First-principles data

optB88-vdW//rev-vdW-DF2 gives BF3 adsorbed on Rh(100) (remark: the same calculation in rev-vdW-DF2 missed its lab check on binding energies) a harmonic free energy of adsorption at 10 Pa (200 °C) of 0.75 eV, a harmonic free energy of adsorption at 10 Pa (300 °C) of 0.95 eV and a harmonic free energy of adsorption at 10 Pa (400 °C) of 1.15 eV. RPBE//rev-vdW-DF2 predicts that C2H4 on η2-CuAl(001), Al/Cu termination, axes chosen so that b < c < a (remark: the same calculation in rev-vdW-DF2 missed its lab check on binding energies) has a harmonic free energy of adsorption at 10 Pa (200 °C) of 0.42 eV, a harmonic free energy of adsorption at 10 Pa (300 °C) of 0.67 eV and a harmonic free energy of adsorption at 10 Pa (400 °C) of 0.92 eV. RPBE//rev-vdW-DF2 gives Al(N(CH3)2)F2 adsorbed on Al-terminated NiAl(100) (remark: the same calculation in rev-vdW-DF2 missed its lab check on binding energies) a harmonic free energy of adsorption at 10 Pa (200 °C) of -0.60 eV, a harmonic free energy of adsorption at 10 Pa (300 °C) of -0.32 eV and a harmonic free energy of adsorption at 10 Pa (400 °C) of -0.03 eV. r2SCAN+rVV10//rev-vdW-DF2 predicts that Cu(acac)2 adsorbed on Al/Cu-terminated θ-CuAl2(101) (acac: acetylacetonate) (remark: the same calculation in rev-vdW-DF2 missed its lab check on binding energies; some starts fell apart, so it may be short-lived) has a harmonic free energy of adsorption at 10 Pa (200 °C) of -3.15 eV, a harmonic free energy of adsorption at 10 Pa (300 °C) of -2.85 eV and a harmonic free energy of adsorption at 10 Pa (400 °C) of -2.55 eV. optB88-vdW//rev-vdW-DF2 gives AlCpCl2 adsorbed on Al-terminated D023-ZrAl3(110) (remark: the same calculation in rev-vdW-DF2 missed its lab check on binding energies) a harmonic free energy of adsorption at 10 Pa (200 °C) of -0.98 eV, a harmonic free energy of adsorption at 10 Pa (300 °C) of -0.71 eV and a harmonic free energy of adsorption at 10 Pa (400 °C) of -0.44 eV. rev-vdW-DF2 gives Hacac adsorbed on Al-terminated Ni2Al3(10-11) (Hacac: acetylacetone (enol)) (remark: this method missed its lab check on binding energies) a harmonic free energy of adsorption at 10 Pa (200 °C) of -1.30 eV, a harmonic free energy of adsorption at 10 Pa (300 °C) of -0.99 eV and a harmonic free energy of adsorption at 10 Pa (400 °C) of -0.68 eV. optB88-vdW//rev-vdW-DF2 predicts that Al(EtCp)(CH3)2 adsorbed on Al/Ru-terminated RuAl(110) (remark: the same calculation in rev-vdW-DF2 missed its lab check on binding energies; an adsorbate's ring lies on the surface, and has nearly left its metal) has a harmonic free energy of adsorption at 10 Pa (200 °C) of -1.32 eV, a harmonic free energy of adsorption at 10 Pa (300 °C) of -0.96 eV and a harmonic free energy of adsorption at 10 Pa (400 °C) of -0.62 eV. rev-vdW-DF2 predicts that ScCp3 adsorbed on Sc/Si-terminated ScSi(010) (axes c < a < b) (remark: this method missed its lab check on binding energies; an adsorbate's ring lies on the surface, and has nearly left its metal) has a harmonic free energy of adsorption at 10 Pa (200 °C) of -0.63 eV, a harmonic free energy of adsorption at 10 Pa (300 °C) of -0.34 eV and a harmonic free energy of adsorption at 10 Pa (400 °C) of -0.06 eV.